Simulation summary

[PBE] ordered In0.125Ga0.25Al0.625N [P-42m], (001) plane strained biaxially by -1.5% (remark: doubtful): hole mass (harmonic mean over directions) = 0.563 m_e
[PBEsol] ordered Ga0.8Al0.2Sb [I-4]: hole mass (harmonic mean over directions) = 0.050 m_e
[GFN1-xTB (tight binding)] Si2CN4 [Aea2], (001) plane strained biaxially by +1% (remark: doubtful): hole mass (harmonic mean over directions) = 2.647 m_e
[LDA] ordered Sn0.5Ge0.5Se0.5Te0.5 [R3m], (11-20) plane strained biaxially by +1% (remark: doubtful): hole mass (harmonic mean over directions) = 0.158 m_e
[PBE] Li2AgAl3O6 [C2/m] (remark: doubtful): hole mass (harmonic mean over directions) = 3.735 m_e
[rev-vdW-DF2] BaSn3O4 [Cm], on the lattice of PbSn3O4: hole mass (harmonic mean over directions) = 1.409 m_e
[GFN1-xTB (tight binding)] Y3Si6N11 [P4bm] (remark: doubtful): hole mass (harmonic mean over directions) = 3.729 m_e
[GLLB-SC] ordered Si0.25Ge0.75O2 [Immm], -3% (001) biaxial strain, out-of-plane dimension fixed: hole mass (harmonic mean over directions) = 1.881 m_e